Calculated properties

At the optB88-vdW level, Ti-site Ta (14-fold site) in Mn4 Nb1 Ti3 [Pmmm] (1 out of 12) shows a density of states N(E) averaged over approximately EF ± 0.4 eV of 0.967 states/eV per atom.
At the r²SCAN level, a neutral Ti antisite on the Cu site in Cu1 Ga2 Ir2 Mn1 Ti2 [P-4m2] (cell size N_atoms = 32) shows a density of states N(E) averaged over approximately EF ± 0.4 eV of 0.491 states/eV per atom, a spin polarisation near the Fermi level of 8.24 %, a M_tot per cell of 16.45 μ_B and a maximum spin magnetic moment on a single atom of 3.618 μ_B.
At the LDA level, a (11-20)-oriented surface of Cu1 Ge2 La2 Ni1 [P-6m2] (d_slab = 6.2 Å) (remark: doubtful: it includes the strain energy of another functional's geometry) shows a surface energy per unit area of 1.46 J/m².
At the OFR2 level, Ca2HfIr3 [P63/mmc] (remark: doubtful: it includes the strain energy of another functional's geometry) shows a ΔHf of -0.64 eV per atom.
According to r²SCAN+D3(BJ), In substituting for Ge in beta-MoGe2 [I4/mmm] (1 in 18) has a substitutional energy of 0.96 eV.
According to PBEsol+DMFT, N4 Ti6 V1 Zr1 [Amm2] has a maximum long-time d-shell magnetic moment in the paramagnetic phase of 0.283 μ_B and a largest instantaneous d-electron local moment of 1.934 μ_B.
At the rev-vdW-DF2 level, Cl2 Se2 Zr1 [C2/m] (remark: doubtful) shows a reciprocal of the direction-averaged inverse hole effective mass of 0.974 m_0.
At the r²SCAN+D3(BJ)-ATM level, a neutral Cd-site vacancy (site 1 of 6) in Cd3 S4 Zn1 [P3m1] (48-atom host supercell, chemical potentials taken from the elemental phases) shows a formation energy of 4.48 eV.
At the PET-OMAD-S (machine-learned potential) level, Al1 As2 In2 Sb1 [Cm] shows an incompressibility of 53 GPa.
According to MS1, BaSrMgAs2 [Cmc21] has a computed energy band gap of 1.34 eV.
According to HSE06, a (100)-oriented surface of Mo1 Nb1 W4 [C2/m] (d_slab = 3.9 Å) has a vacuum work function of 4.33 eV.
At the MACE-MPA-0 (machine-learned potential) level, In3 O2 Y6 [I4/mmm] shows a volume per atom of 24.8 A^3/atom.
At the HSE06 level, a (100)-oriented film of Ir1 Ni1 Sb2 Sr1 (~11 Å thick, indexed on the ordered crystal's axes) shows a density of states N(E) averaged over approximately EF ± 0.2 eV of 0.488 states/eV per atom.
At the r²SCAN level, Ba1 In3 Zn1 [I4mm] shows a unit-cell edge length a of 4.780 angstrom, a c-axis length of 12.00 angstrom, a ρ_calc of 6.627 g/cm^3, a nearest-neighbor distance averaged over all atoms of 2.930 angstrom and a shortest nearest-neighbor distance of 2.692 angstrom.
According to LDA, Co-site Ir (next to 3 Ga and 6 Zr) in Co2 Ga4 Zr3 [P-6] (1 out of 6) (remark: doubtful: it includes the strain energy of another functional's geometry) has a substitutional energy of -0.56 eV.
According to PBEsol, TaNb3Mn2Ru6 [I4mm] has a volume per atom of 14.8 A^3/atom.
At the PET-OMAD-S (machine-learned potential) level, a (100)-oriented surface of Ge2 Mg1 Ru2 [I4/mmm] (d_slab = 4.2 Å) shows a surface energy per unit area of 1.68 J/m².
According to PBEsol, As6 Co6 Mn1 Ti2 [R-3] has a magnetic moment of 0.22 μB/atom.
At the PBEsol level, the (110) surface of NaTl2AlF6 [Fm-3m] (11.7 Å film) shows an ionization energy of 6.83 eV.
According to PET-OMAD-S (machine-learned potential), Cs1 K1 Sn1 Zn1 [Ama2] has a shear modulus (VRH average) of 5.87 GPa, a VRH Young's modulus of 15.32 GPa, a Hill-averaged Poisson ratio of 0.304, a longitudinal sound velocity vl (polycrystalline) of 2.325 km s⁻¹, a transverse sound velocity vt of the polycrystalline aggregate of 1.234 km s⁻¹ and an elastic-constant Debye temperature TD of 121.8 K.
According to r²SCAN, Mg-site Ag in Al3 B10 Mg2 [P6/mmm] (dopant: Ag, 25%) has a density of states N(E) averaged over approximately EF ± 0.4 eV of 0.105 states/eV per atom.
At the r²SCAN level, Al-site As in Cu2Sb-type manganese aluminum germanide (1 out of 8) shows a density of states N(E) averaged over approximately EF ± 0.4 eV of 0.435 states/eV per atom, a spin polarisation near the Fermi level of 10.75 %, a M_tot per cell of 21.75 μ_B and a maximum spin magnetic moment on a single atom of 3.034 μ_B.
According to mBEEF, a (100)-oriented surface of Al5 P2 Sb3 [I-4m2] (d_slab = 6.2 Å) (remark: doubtful: it includes the strain energy of another functional's geometry) has a surface energy per unit area of 0.75 J/m².
According to vdW-DF-cx, a (0001)-oriented film of Nb4 W3 (thickness ≈ 13 Å, indexed as {111} in the underlying cubic cell) (remark: doubtful) has a density of states N(E) averaged over approximately EF ± 0.2 eV of 0.794 states/eV per atom.
According to r²SCAN+rVV10, O-site N (site 2 of 4) in iron(III) niobate [C2/m] (1 out of 24) (remark: not the ground state; doubtful: it includes the strain energy of another functional's geometry) has a substitutional energy of 4.44 eV.
According to HSE06, Nb-site La in 211 MAX phase Nb2AlC (1 out of 16) has a substitutional energy of 3.30 eV.
According to HLE17, Ir substituting for Co in VCo3 [Pm-3m] (1 in 24) has a density of states N(E) averaged over approximately EF ± 0.4 eV of 1.025 states/eV per atom.
According to r²SCAN, a (11-20)-oriented surface of La2 Ru1 Si1 [R3m] (d_slab = 6.3 Å) has a nearest-neighbor distance averaged over all atoms of 2.568 angstrom, an extent of the slab's atomic coordinates along the surface normal of 4.665 angstrom and a shortest nearest-neighbor distance of 2.354 angstrom.
At the r²SCAN level, Sb-site Zr in famatinite (Cu3SbS4) (1 out of 4) shows a unit-cell edge length a of 5.367 angstrom, a c-axis length of 10.74 angstrom, an average distance from the dopant site to its 4 nearest neighbors of 2.434 angstrom and a relative change in volume per atom of -0.177 %.
At the LDA level, a two-dimensional (2D) nanosheet of O3 Sn2 Zn1 [Pmn2_1] (2L) shows a cleavage energy Ecl of 0.34 J/m².
According to PET-OMat-S (machine-learned potential), Co-site Hf in full-Heusler MnCo2Si (1 out of 16) has a substitutional energy of 1.91 eV.
At the r²SCAN+SOC level, a (100)-oriented surface of Cu1 Rh2 W1 [I4/mmm] (d_slab = 3.9 Å) shows a vacuum work function of 5.01 eV.